Crystal; Case; Method; Remark; Log10 of the rate constant in cm³ molecule⁻¹ s⁻¹ (100 °C, high-pressure limit); Log10 of the rate constant in cm³ molecule⁻¹ s⁻¹ (200 °C, high-pressure limit); Log10 of the rate constant in cm³ molecule⁻¹ s⁻¹ (300 °C, high-pressure limit); Log10 of the rate constant in cm³ molecule⁻¹ s⁻¹ (400 °C, high-pressure limit)
gas-phase ligand exchange Ru(acac)2(CO)2 + SiH2I2 → Ru(acac)I(CO)2 + SiH2IOC(CH3)(CHC(CH3)(O)); acac: acetylacetonate; transition-state theory with Eckart tunneling on PBE0-D3(BJ)//ωB97X-D3(BJ) (ωB97X-V for some structures); not checked against measurements; -24.7; -22.9; -21.7; -20.9
the gas-phase abstraction Ir(Me-amd)(CO)2 + Cl → Ir(CH3NC(CH2)NCH3)(CO)2 + HCl; Me-amd: N,N'-dimethylacetamidinate; transition-state theory with Eckart tunneling on r2SCAN-D4//ωB97X-D3(BJ); "not checked against measurements; overstated, as the saddle lies below the reactants; the pair may be trapped as a complex"; -9.4; -9.4; -9.3; -9.3